Calculated properties

Formula & Symmetry & Case & Functional & Remark & Result \\
\hline
orthorhombic Li$_{2}$CrCl$_{2}$F$_{2}$ & Fdd2, orthorhombic & - & r2SCAN+U & - & magnetic moment 0.0 μB per atom \\
orthorhombic Ca$_{3}$Al & Cmcm, orthorhombic & - & PBE & - & E$_{f}$ -0.1 eV atom⁻¹ \\
hexagonal NbMnSi & P$\bar{6}$2m, hexagonal & double counting: fixed, kelvin: 600 & PBEsol+DMFT at 600 K with a fixed double counting, paramagnetic & - & paramagnetic DMFT band gap 0.0 eV; mass enhancement m*/m from DFT+DMFT 3.1; coefficient of the T-linear electronic heat capacity per formula unit in DMFT 26.0 mJ/(mol K²); maximum persistent local moment μ$_{loc}$ (one Cartesian component, paramagnetic DMFT) 1.6 μB; largest equal-time local moment along one axis in DMFT 2.46 μB \\
RuSiI & P4/nmm & - & optB86b-vdW & - & magnetic moment 0.0 μB per atom \\
RbLiAgCl3 & Cc & - & HSE06 & - & V/N 29 A^3/atom \\
hexagonal Y$_{5}$Sb$_{3}$ & P6$_{3}$/mcm, hexagonal & - & PBE & - & maximum local magnetic moment 0.07 μB; μ_0M_s 0.02 T; spin polarization ratio at the Fermi energy (absolute value) 4 %; FM stabilisation energy against the most favourable competing order 1 meV per magnetic atom \\
rhombohedral LiAuCl$_{2}$ & R$\bar{3}$m, rhombohedral & gap: HSE06, wavelength: 589, thickness: 500 & PBE with spin-orbit coupling, by independent particles and with the shift to HSE06's gap, at long wavelengths & - & independent-particle refractive index with SOC in the long-wavelength limit 2.04; Δn(ω→0) (IPA+SOC) 0.176 \\
rhombohedral Li$_{8}$VO$_{6}$ & R$\bar{3}$, rhombohedral & - & r2SCAN & the magnetic order is undecided & magnetic moment 0.1 μB per atom \\
half-Heusler HfPtGe & F$\bar{4}$3m, cubic & - & r2SCAN & - & crystallographic density D$_{x}$ 12.82 g cm⁻³; formation energy ΔE$_{cp}$ relative to the most competing phases -243 meV atom⁻¹; cohesive energy per atom 6.38 eV atom⁻¹ \\
monoclinic Co$_{2}$Mn$_{3}$F$_{10}$ & C2/m, monoclinic & - & PBE+U & - & E$_{f}$ -2.7 eV atom⁻¹ \\
tetragonal SrY$_{2}$Al$_{2}$O$_{7}$ & I4/mmm, tetragonal & - & r2SCANh & - & E$_{f}$ -3.6 eV atom⁻¹ \\
trigonal LiLuTe$_{2}$ & P$\bar{3}$m1, trigonal & - & HSE06 & - & theoretical band gap 1.8 eV \\
rhombohedral Cu$_{2}$Ni$_{3}$O$_{8}$ & R$\bar{3}$m, rhombohedral & - & r2SCAN+U & the magnetic order is undecided & magnetic moment 0.1 μB per atom \\
WIrPt2 & Pmmn & - & r2SCAN & - & magnetic moment 0.0 μB per atom \\
orthorhombic ErPdGe & Pnma, orthorhombic & - & PBE & - & crystallographic density D$_{x}$ 9.92 g cm⁻³; formation energy ΔE$_{cp}$ relative to the most competing phases 13 meV atom⁻¹; D(E$_{F}$) 0.46 per eV per atom \\
rhombohedral K$_{3}$Cu$_{3}$Sb$_{2}$ & R$\bar{3}$m, rhombohedral & temperature: 300, doping: 20 & r2SCAN & - & conductivity effective mass at an electron concentration of 10²⁰ cm⁻³ and 300 K 0.44 m₀; N$_{v}$*K* for electrons (n = 10²⁰ cm⁻³, T = 300 K) 4.9; peak thermoelectric power factor (PF) for electrons along the most favorable axis at room temperature with a constant relaxation time of 10 fs 18.5 μW/(cm K²); transport effective mass of holes for p = 10²⁰ cm⁻³ at room temperature 1.12 m₀; N$_{v}$*K* for holes (p = 10²⁰ cm⁻³, T = 300 K) 7.3; maximum p-type power factor along the best axis at room temperature (τ = 10 fs) 46.6 μW/(cm K²) \\